PBEsol predicts that Mg-doped SrHfO3 perovskite (1 Mg replacing Sr per 8 f.u.) (stress-free, space group Pm, pseudocubic axes a ≤ b ≤ c) (remark: not checked against measurements) has a lattice parameter a of 4.056 Å, a cell parameter along the b axis of 4.058 Å, a c-axis lattice constant of 4.060 Å, a V/f.u. of 66.82 Å³, a mean bridging-anion bond angle between neighbouring octahedra of 154.3 ° and a largest cell-angle deviation Δθ_max from 90° of 0.9 °. PBEsol gives rock salt AlN with Zn on 12.5% of the cation sites and Ti on 12.5% of the cation sites (stress-free, one quasi-random Al36Zn6Ti6N48 cell) (remark: not checked against measurements) a lattice parameter a of 4.108 Å. r²SCAN+rVV10 predicts that a (001) superlattice of rutile TiO2 and GeO2 (3 and 1 cation planes in turn, stress-free, space group Amm2, the ideal rutile cell's axes a ≤ b) (remark: not checked against measurements) has a lattice parameter a of 4.540 Å, a cell parameter along the b axis of 4.540 Å, a c-axis lattice constant of 2.940 Å, a V/f.u. of 30.30 Å³ and a largest cell-angle deviation Δθ_max from 90° of 0.3 °. r2SCAN predicts that layered hexagonal AlN co-doped with 16.7 cat% Mg and 16.7 cat% Hf, held flat (stress-free, one quasi-random Al32Mg8Hf8N48 cell) (remark: not checked against measurements) has a lattice parameter a of 3.416 Å and a c-axis lattice parameter of 4.286 Å. PBEsol gives wurtzite Al0.75Sc0.25N with O on 6.25% of the anion sites and compensating vacancies on 2.08% of the cation sites ((0001) film at -3% biaxial strain, one quasi-random Al35Sc12N45O3 cell) (remark: not checked against measurements) a lattice parameter a of 3.131 Å and a c-axis lattice parameter of 5.138 Å. PBEsol gives wurtzite AlN with Mg on 16.7% of the cation sites and Ti on 16.7% of the cation sites ((0001) film at +2% biaxial strain, one quasi-random Al32Mg8Ti8N48 cell) (remark: not checked against measurements) a lattice parameter a of 3.257 Å and a c-axis lattice parameter of 4.891 Å. r²SCAN+rVV10 gives wurtzite Al0.75Sc0.25N with Be on 4.17% of the cation sites and O on 4.17% of the anion sites (stress-free, one quasi-random Al34Sc12Be2N46O2 cell) (remark: not checked against measurements) a lattice parameter a of 3.221 Å and a c-axis lattice parameter of 4.968 Å. PBEsol predicts that Al0.75Sc0.25N in the NaCl (B1) structure containing 2.08% indium on the metal sites (stress-free, one quasi-random Al35Sc12InN48 cell) (remark: not checked against measurements) has a lattice parameter a of 4.187 Å. PBEsol gives perovskite SrTiO3 with 2 In for Ti and 1 O vacancy in 4 formula units (lowest arrangement found, stress-free, space group Cm, pseudocubic axes a ≤ b ≤ c) (remark: not checked against measurements) a lattice parameter a of 3.966 Å, a cell parameter along the b axis of 4.048 Å, a c-axis lattice constant of 4.086 Å, a V/f.u. of 65.56 Å³, a mean bridging-anion bond angle between neighbouring octahedra of 157.4 ° and a largest cell-angle deviation Δθ_max from 90° of 2.0 °. r2SCAN gives wurtzite AlN with Lu on 33.3% of the cation sites ((0001) film at -3% biaxial strain, one quasi-random Al32Lu16N48 cell) (remark: not checked against measurements) a lattice parameter a of 3.216 Å and a c-axis lattice parameter of 5.282 Å. LDA gives zinc blende AlN with Zn on 16.7% of the cation sites and Ta on 8.33% of the cation sites (stress-free, one quasi-random Al36Zn8Ta4N48 cell) (remark: not checked against measurements) a lattice parameter a of 4.412 Å. r²SCAN+rVV10 gives wurtzite AlN with Mg on 16.7% of the cation sites and Zr on 16.7% of the cation sites (stress-free, one quasi-random Al32Mg8Zr8N48 cell) (remark: not checked against measurements) a lattice parameter a of 3.243 Å and a c-axis lattice parameter of 5.039 Å. LDA predicts that polar orthorhombic (Pca21) Hf0.5Zr0.5O2 with Y on 12.5% of the cation sites, Ge on 6.25% of the cation sites and compensating vacancies on 3.12% of the O sites (stress-free, one quasi-random Hf13Zr13Y4Ge2O62 cell) (remark: not checked against measurements) has a lattice parameter a of 5.186 Å, a unit-cell edge b of 5.039 Å and a c-axis lattice parameter of 5.058 Å. r²SCAN+rVV10 gives polar Pca2₁ HfO2 with cation-site fractions of 6.25% La and 6.25% Ta ((001) film at 0% biaxial strain, one quasi-random Hf28La2Ta2O64 cell) (remark: not checked against measurements) a lattice parameter a of 5.255 Å, a unit-cell edge b of 5.058 Å and a c-axis lattice parameter of 5.080 Å. PBEsol gives layered hexagonal (held flat) AlN with Ge on 18.8% of the cation sites and compensating vacancies on 6.25% of the cation sites (stress-free, one quasi-random Al36Ge9N48 cell) (remark: not checked against measurements) a lattice parameter a of 3.294 Å and a c-axis lattice parameter of 4.230 Å. PBEsol predicts that a superlattice of alternating rutile TiO2 and SnO2 layers in the (100) orientation (3 and 3 cation planes in turn, stress-free, space group P2, the ideal rutile cell's axes) (remark: not checked against measurements) has a lattice parameter a of 4.696 Å, a cell parameter along the b axis of 4.677 Å, a c-axis lattice constant of 3.095 Å, a V/f.u. of 33.98 Å³ and a largest cell-angle deviation Δθ_max from 90° of 0.2 °. LDA predicts that GaN in the NaCl (B1) structure containing 41.7% indium on the metal sites (stress-free, one quasi-random Ga28In20N48 cell) (remark: not checked against measurements) has a lattice parameter a of 4.436 Å. r2SCAN gives orthorhombic Zr3NiO (space group #63) (axes a < c < b) a lattice parameter a of 3.336 Å, a unit-cell edge length b of 10.942 Å and a c-axis lattice parameter of 8.787 Å. PBEsol predicts that Sc-doped rutile TiO2 with 2 Sc replacing Ti and 1 O vacancy per 8 formula units (lowest arrangement found, (101) film clamped to the lattice of MoO2, space group P1, the ideal rutile cell's axes) (remark: not checked against measurements) has a lattice parameter a of 4.631 Å, a cell parameter along the b axis of 4.849 Å, a c-axis lattice constant of 3.020 Å, a V/f.u. of 33.80 Å³ and a largest cell-angle deviation Δθ_max from 90° of 4.2 °. PBEsol gives wz-GaN:Mg,Ge with 4.17% Mg and 4.17% Ge as percentages of all cation sites (stress-free, one quasi-random Ga44Mg2Ge2N48 cell) (remark: not checked against measurements) a lattice parameter a of 3.187 Å and a c-axis lattice parameter of 5.189 Å. LDA predicts that SrHfO3 perovskite ((001) film at +2% biaxial strain, space group Pnma, pseudocubic axes a ≤ b) (remark: not checked against measurements) has a lattice parameter a of 4.117 Å, a cell parameter along the b axis of 4.117 Å, a c-axis lattice constant of 3.985 Å, a V/f.u. of 67.56 Å³ and a mean bridging-anion bond angle between neighbouring octahedra of 156.5 °. r²SCAN+rVV10 gives Sn-doped SrTiO3 perovskite (2 Sn replacing Ti per 8 f.u.) (one quasi-random cell, stress-free, space group Cmc21, pseudocubic axes a ≤ b ≤ c) (remark: not checked against measurements; its symmetry isn't settled) a lattice parameter a of 3.932 Å, a cell parameter along the b axis of 3.935 Å, a c-axis lattice constant of 3.935 Å, a V/f.u. of 60.87 Å³, a mean bridging-anion bond angle between neighbouring octahedra of 168.2 ° and a largest cell-angle deviation Δθ_max from 90° of 0.2 °. PBEsol gives zinc blende Al0.67Sc0.33N with Be on 6.25% of the cation sites and compensating vacancies on 2.08% of the N sites (stress-free, one quasi-random Al29Sc16Be3N47 cell) (remark: not checked against measurements) a lattice parameter a of 4.509 Å. HSE06 predicts that wurtzite GaN with Mg on 25% of the cation sites and W on 8.33% of the cation sites (stress-free, one quasi-random Ga32Mg12W4N48 cell) (remark: not checked against measurements) has a lattice parameter a of 3.260 Å and a c-axis lattice parameter of 5.222 Å.